1. otherwise bare amorphous InGaZnO4 slab carrying 1.7 adsorbed HF per nm², surface area of 1.16 nm² per cell: r2SCAN+rVV10 (remark: a rebuilt layer, which a real surface needn't reach; one patch of a glass that a learned potential made) highest occupied state of the slab's upper half relative to the vacuum level -6.74 eV, LUMO level of the upper half of the slab relative to vacuum -4.78 eV
2. indium(III) phosphide (InP) [#216], (111) intrinsic stacking fault, repeat distance 48 Å: DFT-r2SCAN (remark: not checked against measurements; a shift away from the gap comes only from the repetition) computed decrease in band gap -0.004 eV, valence-band offset relative to the perfect crystal (positive when the edge is higher) 0.009 eV, CBM shift relative to the perfect crystal 0.013 eV
3. bare anatase TiO2(101), ordered monolayer of the carboxylic acid C13H26O2 (R-COOH → RCOO* + H*, R = dodecyl, H* on a surface anion), 3.45 molecules per nm², 2 per cell: rev-vdW-DF2 tail gauche bond count 0 per cell, average number of molecule–surface bonds 1.5 per molecule, bond length ⟨r(O_mol–Ti_surf)⟩ 2.04 Å
4. the gas-phase dissociative electron attachment e⁻ + AlF2 → AlF + F⁻: r2SCAN-D4//ωB97X-D3(BJ) (remark: not checked against measurements) 0 K thermochemical limit for the reaction 1.51 eV
5. H-covered Si(001)-2×1, band of the bend of SiH bonded to B and two Si (mixed with the wag of BH2 bonded to two Si; the lower in wavenumber of 2 such; one mode per cell) at the reacting site after the step BH3(g) + H* → BH2* + H2(g) (at a surface Si atom), 2.4 nm² cell: r2SCAN+rVV10 (remark: not checked against measurements; this method's intensities are noisy on Si and Ge, and weak ones by twofold or more; the product may have lower forms) IR band intensity per simulation cell (electric field along the surface normal) 0.5 km/mol
6. crystalline InGaZnO4 (R3m) containing 7.7×10²⁰ cm⁻³ of substitutional Zr on 6.25% of the Zn positions, crystal with separate Ga and Zn layers, neutral dopants in a periodic supercell, undoped r2SCAN lattice parameters, without SOC: TASK on r2SCAN geometries (remark: not checked against measurements) EF − EC (undoped host with the same number of electrons in jellium) 1.341 eV
7. Al3Sc(111)/SiO2(0001) coincidence interface (α-quartz, O-terminated), P on Al site, Al-site substitutional solute 3.0 Å off the interface plane, 1 solute per 0.87 nm², 3:4 surface-cell ratio, 30° in-plane rotation, SiO2 under 1.7% and 1.7% strain: DFT-r2SCAN (remark: not checked against measurements; an idealized interface, with no sites tried inside the SiO2; the partner has distorted; a lower structure may exist) segregation energy E_seg (zero: solute substituting in bulk Al3Sc, negative: bound) -0.90 eV
8. bare Cu(111) slab, reaction CH3O3S* + H2O → MeSO3H + OH* at a full inhibitor layer of methanesulfonic acid (bound by MeSO3H → CH3SO3* + ½ H2; 5.4 per nm²), A = 1.48 nm² per cell: r2SCAN+rVV10 (remark: other bonds change too) H–O separation at the saddle point for the bond that forms 0.98 Å, dTS(O–H) of the bond cleaved in the reaction 1.88 Å, shorter of the two scissile oxygen–copper bond distances at the transition state 2.23 Å, oxygen–copper distance in the transition state for the longer of the two such bonds broken in the reaction 3.48 Å, lower limit of the transition-state imaginary frequency 47 cm-1, ΔE_ZPE of the transition state with respect to the isolated reactants 0.07 eV
9. adsorbate-free amorphous Al2O3, reaction Al* + 3 HCl(g) + PMe3(g) → Al vacancy holding 3 H + AlCl3(PMe3)(g) at a top Al atom (originally bonded to 3 O), surface area of 1.11 nm² per cell: ωB97M-V//r2SCAN+rVV10 (remark: not checked against measurements; one patch of a glass that a learned potential made) overall reaction energy per atom removed -3.52 eV
10. wurtzite cadmium(II) sulfide [#186], interstitial Si: DFT-HSE06 (remark: a lower state may be missing; this method missed its lab check) (2+/0) charge transition level above the VBM 1.89 eV, (2+/0) charge transition level below the CBM 0.34 eV
11. reaction Ru(CH3)Cp(CO)2(g) + CH3CH2OH(g) → Ru(s) + CpH(g) + CH3CHO(g) + 2 CO(g) + CH4(g): RPBE//rev-vdW-DF2 (remark: this method missed its lab check, putting depositions too far uphill) ΔE_rxn (electronic) 1.47 eV, ΔG_rxn (200 °C, each gas at 1 bar) -0.87 eV, ΔG_rxn (300 °C, each gas at 1 bar) -1.30 eV, ΔG_rxn (400 °C, each gas at 1 bar) -1.72 eV
12. pseudomorphic Ti on bare θ-TaN(0001), ending in Ta: DFT-PBEsol (remark: the same calculation in r2SCAN+rVV10 missed its lab check on wetting) energy per atom to add ML 1, referenced to strain-free bulk metal (negative if wetting) -0.36 eV, energy per atom to add ML 2, referenced to strain-free bulk metal 0.01 eV, energy per atom to add ML 3, referenced to strain-free bulk metal 0.07 eV, surface energy change Δγ at 1 ML, with the film metal referenced to its bulk -0.77 J m⁻², binding energy per atom of the first monolayer relative to free atoms (positive = bound) 6.18 eV
13. nickel monoaluminide (NiAl) [#221], surface step running in the [011] direction on the (100) facet with aluminum termination, unreconstructed, one layer high, from the vicinal (6 -1 1) surface with terraces 12.2 Å wide, third lowest-energy edge termination in PBEsol at midway chemical potentials, whose least coordinated atom is Al with 4 neighbours, with 1 more Al atom per period than the crystal and its terraces would have, for the Al atom with 13 neighbours within 2.98 Å: DFT-PBEsol displacement u⊥ from the bulk lattice site (normal to the vicinal plane, positive outwards) -0.05 Å, average change from bulk in the lengths of bonds to neighboring atoms -0.4 %
14. amorphous 1:1:2 indium-gallium-zinc oxide, O atom (bonded to 1 In and 3 Zn at 1.94 to 2.20 Å), undefected host, quenched structure no. 1: LAK on r2SCAN geometries (remark: such values missed their lab check; a learned potential made the glass; the sign means little, as η is near 1) ¹⁷O quadrupole coupling constant (C_Q) -1.62 MHz
15. quartz (silicon dioxide) [#154], substitutional C on the O site, charge -1, spin 1/2, about C1 symmetry, nucleus: O with 2 Si at 1.61 to 1.66 Å, 2.77 Å from the atom with the most spin: DFT-HSE06 principal component of A(¹⁷O) with the smallest absolute value -0.18 MHz, principal component of A(¹⁷O) with the second-largest magnitude -0.53 MHz, ¹⁷O principal hyperfine coupling constant (largest in magnitude) -8.66 MHz, core-polarization contribution to the ¹⁷O isotropic hyperfine coupling constant 1.86 MHz
16. Ge-substituted brookite TiO2 (7 Ge replacing Ti per 8 formula units), stress-free P1 structure, one SQS configuration: r2SCAN+rVV10 (remark: not checked against measurements; the brookite cell's phonons weren't tested) average bond length at the Ge sites 1.889 Å, CN_eff(Ge) 6, average bond length at the Ti sites 1.938 Å, CN_eff(Ti) 5.9
17. AlSc [#221], interstitial H, H at its preferred site, with 2 Al and 4 Sc in its coordination shell: DFT-r2SCAN (remark: rough, from a coarse k-mesh) defect relaxation volume 0.8 Å3
18. gaseous CoOF, name: fluorooxocobalt: binary-encounter-Bethe (BEB) theory on Hartree-Fock orbitals with an ωB97M-V threshold (remark: not checked against measurements; its ionization threshold is unsure; Hartree-Fock's electronic state may differ from DFT's) peak electron-impact total ionization cross section (TICS) 5.04 Å², incident electron energy at maximum ionization cross section 120 eV
19. the aqueous cleavage of the Si-N bond of Si(OH)3-NH2 (a cluster model of silicon nitride) by water, 4 further explicit waters, in pure water, an alternative to the lowest path found, associative path: LC-ωPBE-D3(BJ)/SMD//B3LYP-D4 (remark: this method missed its lab check; ωB97M-V's Si-N barriers are far below those from measured etch rates) largest free energy barrier at 25 °C measured from the reactants or any preceding minimum 57.6 kJ/mol
20. gas-phase reaction [La(OEt)3]2 → 2 La(OEt)3: a collision-limit estimate on PBE0-D3(BJ) (remark: not checked against measurements) log10 k∞ (s⁻¹), upper bound, 200 °C -0.9, log10 k∞ (s⁻¹), upper bound, 300 °C 3.1, log10 k∞ (s⁻¹), upper bound, 400 °C 6.0
21. equilibrium in water between reactants [SiO(OH)3]⁻ + C2H5NO2 and products [Si(C2H3NO2)(OH)3]⁻ + H2O, ligand, in any protonation state: acetohydroxamate: ωB97M-V/C-PCM//B3LYP-D4 with no outer waters (remark: not checked against measurements, and ωB97M-V/SMD's mean absolute error on binding constants is 8.1 log units) log Keq at 25 °C 6.1
22. the reaction MoOBr4* → MoOBr3* + Br* on Mo(111): harmonic transition-state theory on RPBE//rev-vdW-DF2 (remark: no saddle, as the path falls straight to the products; a reactant or product has no intact minimum; further bonds break past the saddle) 300 °C reverse rate constant per site at unit coverages, log10(k/s⁻¹) 8.7
23. otherwise H-passivated (110) surface of Ge, band of the As-H stretch of AsH2 bonded to Ge (2 modes per cell) at the reacting site after the step AsH3(g) → AsH2* + H* (at two bonded surface atoms (bare Ge and bare Ge)), in-plane cell area of 1.4 nm²: DFT-PBEsol (remark: the product may have lower forms) bond length averaged over the stretching bonds 1.533 Å
24. monoclinic HfO2 [P21/c], interstitial Co, in the lowest form on its migration path: DFT-PBEsol (remark: a rival form or path lies close; not checked against measurements) relaxation volume in charge state +2 with the Fermi level at the valence band maximum 4.8 Å3, V_rel (q = +2, EF = CBM) 7.8 Å3
25. amorphous 2:1:1 indium-gallium-zinc oxide, O atom (bonded to 3 In; to 4 In without the defect; 2.53 Å from the defect) at interstitial H (charge -1; as a hydroxyl; nearest metals Ga at 2.5 Å, Ga at 2.6 Å, In at 2.7 Å, In at 2.7 Å and In at 2.8 Å): LAK on r2SCAN geometries (remark: such values missed their lab check; a learned potential made the glass; metals trap two of the electrons, and in HSE06 such forms are almost never as stable as charge +1; includes a lasting rearrangement of the glass; the sign means little, as η is near 1) ¹⁷O quadrupole coupling constant (C_Q) 3.93 MHz
26. TiN/o-Hf0.5Zr0.5O2/TiN stack in short circuit ((001)-oriented Pca2_1 film, Ti-terminated (111) electrodes), 8 cation planes thick, ordered alloy, rock-salt TiN strained to fit the film, abrupt single-domain model, polarization counted from cubic fluorite, with 1 O added for each outermost cation at its top interface, polarized away from the top interface: TASK on r2SCAN+rVV10 geometries (remark: not checked against measurements; the film became distorted at an interface) E⊥ in the film (normal to the film plane, negative if opposing P) -6.6 MV/cm
27. C2H2 adsorbed on Al-terminated γ-TiAl(110): RPBE//rev-vdW-DF2 (remark: the same calculation in rev-vdW-DF2 missed its lab check) energy of adsorption (negative = exothermic) -1.88 eV, formation energy relative to CH4(g) and H2(g) 2.65 eV
28. bare W(110) versus amorphous Si3N4 with 4.3 NH2 and 4.3 NH per nm², initial uptake of tetraisopropoxohafnium after the inhibitor aniline (100 Pa; a layer with a one-molecule gap in each cell wherever it stays), precursor at 10 Pa: transition-state theory on r2SCAN+rVV10 (no better than guessing on published processes) (remark: this method missed its lab check on sticking probabilities; first steps on ideal surfaces, not a film's selectivity; one patch of a glass that a learned potential made; the slab has a lower form; this approach missed its lab check on selectivity; uptake on W(110) may be too high) log10 of the W(110)/Si3N4 uptake rate ratio at 150 °C 0.0, log10 of the W(110)/Si3N4 uptake rate ratio at 250 °C 0.0, log10 of the W(110)/Si3N4 uptake rate ratio at 350 °C 0.5
29. gaseous HfMeCl, name: chloro(methyl)hafnium: r2SCAN-D4//ωB97X-D3(BJ) (remark: not checked against measurements) ionization energy without geometry relaxation 7.18 eV, adiabatic ionization energy 6.74 eV, vertical electron affinity EA_v 0.75 eV, AEA 0.80 eV, vertical photodetachment energy of the anion 0.99 eV
30. amorphous In-Ga-Zn oxide (In:Ga:Zn = 3:1:1), Zn atom (bonded to 4 O at 1.87 to 2.12 Å), defect-free, quenched sample 3: r2SCAN with semicore states (remark: such values missed their lab check; a learned potential made the glass) ⁶⁷Zn NQCC (C_Q) -32.2 MHz
31. monoclinic (P21/c) Hf0.5Zr0.5O2 with Al on 6.25% of the cation sites and Ta on 6.25% of the cation sites, stress-free, one quasi-random Hf14Zr14Al2Ta2O64 cell: DFT-PBEsol mean static dielectric constant at fixed strain 19.8, lowest principal static dielectric constant at constant strain 16.4, intermediate principal low-frequency dielectric constant at constant strain, ionic plus electronic 20.6, maximum principal value of the clamped static dielectric tensor (constant strain) 22.4
32. a shorted capacitor of polar (Pca21) Hf0.5Zr0.5O2 (111) between Ru(0001) electrodes, 6 cation planes thick, ordered alloy, hcp Ru strained to fit the film, abrupt single-domain model, polarization counted from cubic fluorite, polarized from bottom to top, with one added H atom just above cation plane 5 from the bottom (by its place in the cubic fluorite), one per 45 Å², neutral cell: r2SCAN+rVV10 (remark: not checked against measurements) formation energy of the added H (relative to H2 at 0 K, uncorrected) 0.53 eV, defect-induced Bader electron gain of the bottom electrode's own atoms 0.04, defect-induced Bader electron gain of the top electrode's own atoms 0.28, Bader charge of the added H 0.60 e